Calculated properties

[r2SCAN+rVV10 with HSE06 band edges] Ta2Ni(101) [I4/mcm] contact to AlN(10-10) [P63mc] (remark: this method failed a lab check: a barrier's change between two metals on one substrate): electron barrier height = 2.39 eV, hole barrier height = 3.26 eV
[r2SCAN+rVV10 with HSE06 band edges] TiN(100) [Fm-3m] contact to SiC(110) [F-43m] (remark: this method failed a lab check: a barrier's change between two metals on one substrate): electron barrier height = 0.528 eV, hole barrier height = 1.70 eV
[r2SCAN] amorphous SiO2/HfO2 with a mixed-oxide dipole layer (50% Al, 50% Be) (remark: a learned potential made the glass): thickness gain = 1.53 Å, relative energy per cation (crystalline oxide = 0) = 0.467 eV
[r2SCAN+rVV10 with HSE06 band edges] monolayer WTeS stacked on monolayer MoSeTe (remark: this method failed a lab check: barrier for holes): band offset VBM(MoSeTe) − VBM(WTeS) = 0.951 eV
[r2SCAN+rVV10] ZnGa2O4(110) [Fd-3m]/Zn2SnO4(010) [Imma] [spinel (110)] stack: work of separation = 1.88 J m-2, shortest nearest-neighbor distance across the interface = 1.92 Å, potential step due to the interface dipole = -0.150 eV
[r2SCAN+rVV10 with HSE06 band edges] Ir(111) [Fm-3m] contact to NiSi3P4(102) [I-42m] (remark: this method failed a lab check: a barrier's change between two metals on one substrate): electron barrier height = 0.399 eV, hole barrier height = 0.514 eV
[r2SCAN+rVV10] Ca2Ga2O5(010) [Ima2]/Gd3GaO6(110) [Cmc21] stack: work of separation = 1.96 J m-2, shortest nearest-neighbor distance across the interface = 1.88 Å, potential step due to the interface dipole = 1.38 eV
[r2SCAN+rVV10 with HSE06 band edges] AlSb(110) [F-43m] deposited on AgAlTe2(110) [I-42d]: band offset VBM(AlSb) − VBM(AgAlTe2) = 0.490 eV, band offset CBM(AlSb) − CBM(AgAlTe2) = 0.0821 eV
[r2SCAN+rVV10] CaF2(110) [Fm-3m]/BaTiO3(010) [Amm2] stack: work of separation = 1.02 J m-2, shortest nearest-neighbor distance across the interface = 2.23 Å, potential step due to the interface dipole = -0.998 eV
[r2SCAN+rVV10] Ag(111) [Fm-3m]/W(111) [Im-3m] stack: work of separation = 2.80 J m-2, shortest nearest-neighbor distance across the interface = 2.66 Å, contact potential difference Φ(Ag) − Φ(W) = 0.193 eV
[HSE06 with spin–orbit coupling] InxGa1−xAs (x = 0.5625)/InxAl1−xP (x = 0.5625) heterojunction, (001) orientation, at the in-plane lattice constant of InP: band offset VBM(In0.5625Ga0.4375As) − VBM(In0.5625Al0.4375P) = 0.531 eV, calculated energy gap of In0.5625Ga0.4375As = 0.601 eV
[r2SCAN+rVV10 with HSE06 band edges] CuInS2(110) [I-42d] deposited on Si(110) [Fd-3m]: band offset VBM(CuInS2) − VBM(Si) = -0.534 eV, band offset CBM(CuInS2) − CBM(Si) = -0.461 eV [observed: the interface of Si with CuInS2: valence band offset 0.08 eV (in size, core-level XPS)]
[r2SCAN] La3Ir on a-HfO2 (remark: a learned potential made the glass): work function Φ of the detached electrode = 2.66 eV
[r2SCAN+rVV10 with HSE06 band edges] P4/mmm NbRu(101) on F-43m AlP(110) (remark: this method failed a lab check: a barrier's change between two metals on one substrate): electron barrier height = 0.268 eV, hole barrier height = 2.00 eV
[r2SCAN+rVV10 with HSE06 band edges] R-3c Ga2O3(01-12) on R-3 ZnPdF6(01-12): band offset VBM(Ga2O3) − VBM(ZnPdF6) = 0.784 eV, band offset CBM(Ga2O3) − CBM(ZnPdF6) = 1.52 eV
[r2SCAN+rVV10] V3B4(001) [Immm]/BaSnO3(110) [Pm-3m] stack, lattice match 3 (remark: this method failed a lab check: work of separation): work of separation = 3.07 J m-2
[r2SCAN] ThMnGeO (P4/nmm): E_form = -1.9 eV per atom
[r2SCAN+rVV10 with HSE06 band edges] Pm-3m Ti3AlN(100) on Pm-3m BaSnO3(100), fit 3 (remark: this method failed a lab check: a barrier's change between two metals on one substrate): electron barrier height = -0.546 eV, hole barrier height = 3.13 eV
[r2SCAN+rVV10] Mg(0001) [P63/mmc]/MgB2(10-11) [P6/mmm] stack, lattice match 2: work of separation = 1.60 J m-2, shortest nearest-neighbor distance across the interface = 2.31 Å, contact potential difference Φ(Mg) − Φ(MgB2) = 0.300 eV
[r2SCAN+rVV10] Fd-3m ZnGa2O4(111) on 6H SiC(0001)B: work of separation = 3.32 J m-2, shortest nearest-neighbor distance across the interface = 1.68 Å, potential step due to the interface dipole = -2.93 eV
[r2SCAN+rVV10] LiZn(111) [Fd-3m]/CdF2(110) [Fm-3m] stack, lattice match 2: shortest nearest-neighbor distance across the interface = 1.78 Å, potential step due to the interface dipole = -0.819 eV
[r2SCAN] hexagonal YIrZn (11-20) (No. 189): specific surface energy = 1.4 J m-2
[r2SCAN+rVV10 with HSE06 band edges] BaF2(110) [Fm-3m] deposited on SiO2(10-11) [P3221], lattice match 2: band offset VBM(BaF2) − VBM(SiO2) = -1.23 eV, band offset CBM(BaF2) − CBM(SiO2) = -0.254 eV
[r2SCAN+rVV10] Pnma LaGaO3(110) on P63/mmc WSe2(0001): work of separation = 0.361 J m-2, shortest nearest-neighbor distance across the interface = 3.09 Å, potential step due to the interface dipole = -0.0534 eV
[r2SCAN+rVV10] LaPd3(110) [Pm-3m]/AlSb(110) [F-43m] stack (remark: this method failed a lab check: work of separation): work of separation = 2.32 J m-2
[r2SCAN+rVV10] rhombohedral La2H4Br (No. 166): calculated density = 5.39 g/cm3, energy relative to competing phases = 32 meV per atom, cohesive energy per atom = 3.78 eV per atom, N(EF) = 0.25 per eV per atom
[r2SCAN+rVV10 with HSE06 band edges] Co2FeAl(110) [Fm-3m] contact to GdScO3(001) [Pnma] (remark: this method failed a lab check: a barrier's change between two metals on one substrate; 4f levels left out): electron barrier height = 3.12 eV, hole barrier height = 3.16 eV
[r2SCAN+rVV10 with HSE06 band edges] Pt(001) on SnO2-ended BaSnO3(001) (cubic perovskite structure): electron barrier height = 0.786 eV
[r2SCAN+rVV10] Pm-3n V3Ge(100) on Fm-3m VN(100): work of separation = 3.08 J m-2, shortest nearest-neighbor distance across the interface = 1.88 Å, contact potential difference Φ(V3Ge) − Φ(VN) = -0.0959 eV
[r2SCAN+rVV10] BN(0001) [P63/mmc]/Ca2PI(10-14) [R-3m] stack, lattice match 2: work of separation = 0.292 J m-2, shortest nearest-neighbor distance across the interface = 3.54 Å, potential step due to the interface dipole = -0.329 eV
[r2SCAN+rVV10] TeO3 (P-31c): E_form = -1.0 eV per atom [observed: TeO3 (R-3c): formation enthalpy -83.6 kcal/mol]
[r2SCAN+rVV10] Fd-3m Ca2Ta2O7(110) on I-42d CuAlS2(110): work of separation = 0.915 J m-2, shortest nearest-neighbor distance across the interface = 1.76 Å, potential step due to the interface dipole = -1.90 eV